compound & symmetry & case & theory & remark & E_surf [J/m²] \\
\hline
AlGaZnTe4 & I-4 & (100) surface & r²SCAN & - & 0.39 \\
ordered Mg0.2Cd0.8O & I-4 & (210) surface & r²SCAN & - & 1.02 \\
GaGeO3 & P-31m & (2-1-11) surface & r²SCAN & perhaps lowered by a distortion & 1.20 \\
BiYO4 & P2/c & (110) surface & r²SCAN & - & 1.02 \\